DFT results

Task: estimate the PBEsol result for TiHfMg$_2$O$_6$ (R3, no. 146).
Answer: K$_0$ 160 GPa

Q: What does PBEsol give for LiNaS (P4/nmm, no. 129)?
A: The single-crystal elastic constant C33 is 65.84 GPa, the single-crystal elastic constant C44 is 25.04 GPa, the isotropic Poisson ratio (VRH) is 0.226, the speed of sound (longitudinal, polycrystalline) is 5.965 km/s, the shear sound speed (polycrystalline) is 3.548 km/s and the θ$_D$ from elastic constants is 452.8 K.